First-principles data

formula & case & theory & remark & substrate work function before coating [eV] \\
\hline
bare Ir(111) surface & ordered monolayer of the thiol C12H10S (R-SH → RS* + ½ H2, R = biphenyl-4-yl), 5.24 × 10¹⁴ molecules/cm², 2 per cell & rev-vdW-DF2 & not checked against measurements & 5.78 \\
clean (110) facet of RuO$_{2}$ & ordered monolayer of the alcohol C8H18O (R-OH → RO* + H*, R = octyl, H* on a surface anion), 5.1 × 10¹⁴ molecules/cm², 2 per cell & optB88-vdW on rev-vdW-DF2 geometries & not checked against measurements; r2SCAN+rVV10's magnetism here may be an artefact; noisy by about 0.05 eV & 5.75 \\